Calculated properties

r2SCAN predicts that La2CuZn (P4/mmm) has a real part ε_1 of the complex permittivity for 633 nm light of -3.9 and an imaginary part of the dielectric function at 633 nm of 18.
r2SCAN+U gives KLiMnO2 (C2/m) a highest spin moment in any atom-centred sphere of 3.90 μ_B.